Simulation summary

| Formula | Theory | Shortest bond from adsorbate O to surface Ru [Å] | Shortest bond from adsorbate C to surface Ru [Å] | Longest C-C bond length within the adsorbate [Å] | C-O bond length within the adsorbate [Å] |
|---|---|---|---|---|---|
| cyclo[C(CH₂CH₃)(O)CHCHCHCH] surface species on ruthenium (0001) | rev-vdW-DF2 | 2.09 | 2.15 | 1.54 | 1.48 |